{"formula": "SbS2", "sg": "C2/m, #12", "case": "holes", "xc": "HSE06+SOC", "(PF/τ)_max (300 K) [×10¹⁰ W/(m K² s)]": 29, "(PF/τ)_max (600 K) [×10¹⁰ W/(m K² s)]": 63, "(PF/τ)_max (900 K) [×10¹⁰ W/(m K² s)]": 82}